crystal  case  functional  remark  ⁷⁵As hyperfine principal component A1 (ordered by increasing magnitude) [MHz]  ⁷⁵As principal hyperfine coupling constant of intermediate magnitude [MHz]  principal HFCC A(⁷⁵As), greatest in magnitude [MHz]
GaAs  V(Ga)–H(i) pair, charge 0, spin 1, about Cs symmetry, nucleus: As with 4 Ga at 2.45 to 2.47 Å, 4.06 Å from the atom with the most spin, mean of 2 alike  DFT-HSE06  the ground state is unsure; the isotropic part lacks core polarization; in a test radical the isotropic part was over 25% off the all-electron value  -1.21  -1.70  26.9